Simulation summary

| crystal | symmetry | case | theory | remark | result |
|---|---|---|---|---|---|
| anatase TiO2 supercell of 8 formula units with 1 In and 1 Ta substituting for Ti | - | lowest in energy of the arrangements tried, relaxed to σij = 0, P-42m space group, ideal anatase frame with a ≤ b, one domain, fixed-strain response at 0 K | r2SCAN+rVV10 with PBEsol's Born charges and ε∞ | this method missed its lab check; functionals disagree on whether it's polar; its symmetry isn't settled | differential permittivity along b averaged over fields from −1 to +1 MV/cm 85.8; P_ind along b at 1 MV/cm 7.51 μC/cm2; energy storage density at 1 MV/cm along b 2.97 J/cm³ |
| amorphous SiO2 with 4.1 OH/nm² | - | reaction O-H* + Ru(chd)(CO)3 → O-Ru(CO)3(chd·H)* (Ru(chd)(CO)3 = tricarbonyl(1,3-cyclohexadiene)ruthenium) at a full inhibitor layer of acetic acid (bound by AcOH + OH* → C2H3O2* + H2O; 3.4 per nm²), A = 1.45 nm², P = 10 Pa | transition-state theory on optB88-vdW//r2SCAN+rVV10 | not checked against measurements; one patch of a glass that a learned potential made; the product can fall back, so it assumes a further step that takes 1 s; the slab has a lower form; with estimated vibrations | log10 of the site-normalised net rate (s⁻¹) at 150 °C, parallel reactions not considered -28.5; log10 of the site-normalised net rate (s⁻¹) at 250 °C, parallel reactions not considered -26.0; log10 of the site-normalised net rate (s⁻¹) at 350 °C, parallel reactions not considered -24.3 |
| Si_Al at the 180° (10-10) domain wall in wurtzite AlN | - | zigzag IDB*, +2% biaxial strain perpendicular to c, q = +1, 93 Å² of wall per defect, moving wall constrained to stay flat | LDA on r2SCAN+rVV10 geometries | not checked against measurements | energy barrier for moving the defect-free domain wall over the same wall area 2.367 eV |
| gas-phase reaction YCp2(SH) → YCp2 + SH | - | - | a collision-limit estimate on ωB97M-V//PBE0-D3(BJ) | not checked against measurements | log10(k∞,max/s⁻¹) at 200 °C -29.1; log10(k∞,max/s⁻¹) at 300 °C -21.0; log10(k∞,max/s⁻¹) at 400 °C -15.3 |
| O-loss channel forming RuH⁻ in DEA to gaseous Ru(O)H | - | - | r2SCAN-D4//ωB97X-D3(BJ) | not checked against measurements | thermodynamic threshold energy at 0 K 4.64 eV |
| free-standing (001) slab of polar orthorhombic (Pca21) ZrO2 with 2 cation layers | - | without surface passivation, polar axis along [001], surfaces designated by the film's polarization as cut | r2SCAN+rVV10 | not checked against measurements; the film left that phase as it relaxed, and what it became depends on the search | effective coordination number (ECoN) of cation layer 1 from the positive polar face 4.7; effective coordination number (ECoN) of cation layer 2 from the positive polar face 4.7 |
| the aqueous half-reaction [Cu(H2PO4)(H2O)5]⁺ + e⁻ ⇌ [Cu(H2PO4)(H2O)3] + 2 H2O | - | ligand, in any protonation state: phosphate | r2SCAN-D4/SMD//B3LYP-D4 with no outer waters and a literature proton hydration energy | the same calculation in ωB97M-V/SMD missed its lab check; the method's mean absolute error on like measurements is 0.26 V | standard electrode potential vs SHE 0.10 V |
| monoclinic (P21/c) ZrO2 with Lu on 6.25% of the cation sites and compensating vacancies on 1.56% of the O sites | - | stress-free, one quasi-random Zr30Lu2O63 cell | HSE06 on r2SCAN+rVV10 geometries | not checked against measurements | HOMO offset relative to the polar orthorhombic Pca2_1 phase, with levels aligned at the anions -0.01 eV; ΔE_CBM vs polar Pca21 phase (anion alignment) 0.17 eV |
| clean (0001) facet of Ru | - | reaction Ru(tmm)(CO)3 → Ru(tmm)(CO)2* + CO* (Ru(tmm)(CO)3 = tricarbonyl(trimethylenemethane)ruthenium) at a full inhibitor layer of benzenethiol (bound by PhSH → C6H5* + S* + ½ H2; 1.9 per nm²), less one molecule per cell,, supercell area of 1.57 nm² | optB88-vdW//r2SCAN+rVV10 | not checked against measurements; from a constrained structure, not a true saddle | ETS relative to the separated reactants -2.94 eV; activation barrier from the adsorbed state 0.16 eV; transition-state energy difference between the inhibited and uninhibited surfaces (inhibited − uninhibited, each at its best site) 0.21 eV |
| SiO2 etching by aqueous OH⁻ plus N(CH3)4⁺ (cluster Si(OH)2F-OSiH3, Si-O bond broken) | - | associative reaction path, 1 M etchant as a preformed complex, 3 added explicit waters | ωB97M-V/SMD//B3LYP-D4 | this method missed its lab check | Gibbs free energy of association of the separated reactants into the reactant complex at 25 °C -31.2 kJ mol⁻¹; Gibbs energy change at 25 °C on going from the separated reactants to transition state 1 (Si-O formation accompanied by 2 H transfers) 22.3 kJ mol⁻¹; Gibbs free energy of the intermediate (adduct) relative to the separated reactants at 25 °C -32.0 kJ mol⁻¹; Gibbs free energy of TS2 (Si–O bond cleavage) relative to the separated reactants at 25 °C 8.6 kJ mol⁻¹; ΔG(separated reactants → product complex) at 25 °C -32.3 kJ mol⁻¹ |
| gaseous ReOCl2⁺ | - | cation of: dichlorooxorhenium | ωB97M-V//ωB97X-D3(BJ) | a ground state's spin is unsure | spin multiplicity of the lowest electronic state 3 |
| loss of one H atom from adsorbed CHCHCHCCH to the surface, forming CHCCHCHC* and H*, on Si-terminated NbSi2(10-12) | - | - | RPBE//rev-vdW-DF2 | not checked against measurements | reaction energy at infinite separation of the adsorbed species 0.21 eV |
| O vacancy near the interface of the (001) face of monoclinic HfO2 on amorphous SiO2 | - | 0.5 Å into the monoclinic HfO2 from interface 2, at a site bonded to 2 Hf + 1 Si | HSE06 | one site in one model; shallow levels aren't counted; includes a wider rearrangement of the stack | preferred charge state with EF at the top of the valence band of monoclinic HfO2 2 e; lowest-energy charge state with EF at the CBM of monoclinic HfO2 -1 e |
| Si(111), with one H on each top Si atom, after adsorbing 5.2 H per nm² | - | 1.15 nm² cell | r2SCAN+rVV10 | a rebuilt layer, which a real surface needn't reach | mean Bader charge per added hydrogen atom bonded to 1 Si -0.67 e; r(H-Si), average bond length for added H atoms bonded to 1 Si 1.482 Å |
| C2H6 on a β-Si3N4(0001) substrate with NH2 and NH areal densities of 6.0 and 6.0 nm⁻², respectively | - | molecular adsorption, coverage 0.67 nm⁻² | r2SCAN+rVV10 | not checked against measurements | E_ads (negative for stable adsorption) -0.23 eV |
| dangling bond of N3≡Ga• type near the Si3N4 interface with both polar faces of Al0.25Ga0.75N | - | 0.6 Å into the Al0.25Ga0.75N from interface 1, the metal face, (0001), of Al0.25Ga0.75N against Si3N4, total charge 0, reaction: Ga-H + HF → Ga-F + H2 | r2SCAN | one path at one site in one model; the bonds that change differ from those named; the start was held apart, and is no minimum; not checked against measurements | energy of the final state relative to the initial state -2.52 eV |
| reaction Ti(CH3)Cl3(g) + 7/2 SiH4(g) → TiSi2(s) + 3/2 SiCl2(g) + 13/2 H2(g) + CH4(g) | - | - | ωB97M-V with measured sublimation enthalpies and rev-vdW-DF2's formation energy of the solid | this method missed its lab check | reaction enthalpy ΔH at T = 298 K -0.12 eV |
| orthorhombic Rh2Si | #62 | (102) surface, outer planes as cut: Si/Si2/Si/Rh at depths of 0.0/0.2/0.4/0.6 Å, axes: 5.5 × 3.9 × 7.4 Å | r2SCAN+rVV10//rev-vdW-DF2 | not checked against measurements | specific surface energy (at mid-range chemical potentials) 2.5 J/m² |
| 4H-CSi | - | C_Si, 4H polytype, charge 0, C3v symmetry, local vibrational mode: the highest of 3, mostly of atoms other than the defect's C, in a phonon gap | PBEsol at r2SCAN's lattice | its lab check passed, but had no case like this | harmonic frequency ω 722 cm⁻¹ |
| the gas-phase dissociation GeMe(vinyl) → Ge(vinyl) + CH3 | - | - | r2SCAN-D4//ωB97X-D3(BJ) | not checked against measurements | BDE(0 K) 2.55 eV |
| substitutional defect Ga_Mo in an unsupported 2H-MoS2 sheet one monolayer thick | - | - | rev-vdW-DF2 | not checked against measurements | formation energy when neutral (from solid Ga and bcc Mo) 4.91 eV |
| one molecule of CO2 on a suspended monolayer h-BN membrane lacking one nitrogen atom and the three atoms bonded to it (all 6 pore-rim atoms replaced by oxygen) | - | physisorbed | HSE06-D3(BJ) on r2SCAN+rVV10 geometries | - | calculated E_LUMO − E_HOMO at Γ (68 sheet atoms per periodic cell) 5.83 eV |
| reaction HI* → H* + I* on Al-terminated θ-CuAl2(001) precovered with 10.9 F per nm² | - | A = 1.46 nm² | r2SCAN+rVV10//rev-vdW-DF2 | not checked against measurements; the surface itself rearranges; the layer rearranges into a lower form than its reference; the layer has a lower arrangement that the search missed; the search may have missed a lower arrangement of the layer; may include a further rebuilding of the surface | reaction energy at infinite separation of the adsorbed species -2.76 eV |
| zinc-blende AsGa | - | Cl_As, charge +1, spin 1/2, about C3v symmetry, nucleus: Ga with 4 As at 2.45 Å, 4.0 Å from the atom with the most spin, mean of 3 alike | HSE06 | this charge is never the stable one; the isotropic part lacks core polarization | smallest-magnitude principal value of the ⁶⁹Ga hyperfine tensor 160 MHz; middle principal value of A(⁶⁹Ga) by magnitude 163 MHz; ⁶⁹Ga principal hyperfine coupling constant (largest in magnitude) 178 MHz |
| amorphous SiO2 with one OH group per six Si atoms (Si36O75H6 model) | - | reaction Si-O + H2O → Si-OH + H-O of one molecule with one Si-O bond, one site picked for a low-lying product, d(Si–O) = 1.62 Å, ∠Si–O–Si = 152°, attacked Si bound to 4 O, leaving O to 2 Si | PBE0-D3(BJ) on r2SCAN+rVV10 geometries | the same calculation in r2SCAN+rVV10 missed its lab check on reaction energies; the glass is a bond-switching model | reaction energy ΔE referenced to the isolated molecule and the bare glass, negative if favorable -0.82 eV |
| cubic Ag | #225 | structure optimized with r2SCAN | PBEsol | - | ρλ at constant λ 8.54 ×10⁻¹⁶ Ω m² |
| amorphous phase of In-Ga-Zn-O with 3:1:1 cation stoichiometry | - | In atom (bonded to 5 O at 2.06 to 2.32 Å), non-defective cell, melt-quench realization 1 | HSE06 on r2SCAN geometries | such values missed their lab check, which had only other elements; a learned potential made the glass; the sign means little, as η is near 1 | C_Q(¹¹⁵In) -220 MHz |
| amorphous InGaZnO4 (a-InGaZnO4) | - | O atom (bonded to 2 In, 1 Ga and 1 Zn at 1.89 to 2.36 Å), non-defective cell, melt-quench realization 1 | r2SCAN | such values missed their lab check; a learned potential made the glass | ¹⁷O quadrupole coupling C_Q (eQV_zz/h) 1.53 MHz; asymmetry ηQ of the quadrupole coupling tensor 0.62 |
| Ta(NH2)Cl5* → TaCl5* + NH2* on the N-terminated ε-TaN(10-11) surface | - | - | harmonic transition-state theory on optB88-vdW//rev-vdW-DF2 | the same calculation in rev-vdW-DF2 missed its lab check on barriers; further bonds break past the saddle | base-10 logarithm of the forward reaction rate constant in s⁻¹ at 200 °C 9.1; base-10 logarithm of the forward reaction rate constant in s⁻¹ at 300 °C 9.9; base-10 logarithm of the forward reaction rate constant in s⁻¹ at 400 °C 10.5; log10 of the reverse rate constant in s⁻¹ at 300 °C, per site at unit coverages -11.8 |
| H-passivated AlN(0001) (2×2) surface with N adatoms | - | reaction AlCH3(g) → AlCH3* (adsorption of a growth species), surface supercell of 1.00 nm² | ωB97M-V//r2SCAN+rVV10 | not checked against measurements; a bond of the slab itself opens | E_ads (negative for exothermic adsorption) -2.33 eV |
| single Ru adatom on the Mo_0.75Ag_0.25 top layer of Mo(110) | - | - | r2SCAN+rVV10 | not checked against measurements; the adatom is metastable, as it's lower once it enters or rearranges the surface; the added element's arrangement is assumed | adatom migration barrier for hopping in the most favourable direction 1.794 eV; energy barrier for the exchange mechanism with a surface atom 1.403 eV |
| D022 TaNi3 | I4/mmm | - | PBEsol | not checked against measurements | total Fermi surface area, summed over both spins 23.1 Å⁻²; average Fermi velocity 4.97 ×10⁵ m/s; N(EF) 0.376 states/(eV atom) |